| compound | system | theory | result |
|---|---|---|---|
| gaseous TaCl4(OSiH3)⁺ | doublet, cation of: tetrachloro(siloxo)tantalum | ωB97X-D3(BJ) | smallest tantalum–chlorine internuclear separation (central atom to ligand) 2.239 angstrom; maximum Ta–Cl distance (central atom to ligand) 2.420 angstrom; Ta–O distance 1.784 angstrom; smallest angle between two Ta–Cl bonds at the same Ta atom 63 °; widest angle at tantalum between two Ta–Cl bonds 143 °; smallest ∠(Cl–Ta–O) 105 ° |
| gaseous TaCl5(NMe3) | - | PBE0-D3(BJ) | shortest Ta-Cl bond in the coordination sphere of the central atom 2.269 angstrom; maximum centre–ligand Ta–Cl bond distance 2.331 angstrom; distance from the central Ta to the ligand N atom 2.491 angstrom; central Ta atomic charge from intrinsic atomic orbitals 1.32 e; net Bader charge on the Ta center 2.66 e |
| gaseous TaCl4(NEt2) | name: tetrachloro(diethylamido)tantalum | ωB97X-D3(BJ) | smallest tantalum–chlorine internuclear separation (central atom to ligand) 2.315 angstrom; maximum Ta–Cl distance (central atom to ligand) 2.339 angstrom; Ta–N distance 1.894 angstrom; smallest angle between two Ta–Cl bonds at the same Ta atom 87 °; widest angle at tantalum between two Ta–Cl bonds 164 °; smallest ∠(Cl–Ta–N) 98 ° |